Simulation summary

When InAlN2 (P3m1) (at 10 GPa) is calculated with HSE06@PBE, the calculated smallest direct gap is 2.248 eV. In the lab, Al0.5In0.5N (alloy, wurtzite, P63mc) shows an optical gap of 2.56 eV (film, sputtered on sapphire, degenerate n-type 10^20-10^21 cm-3, Burstein-Moss shifted).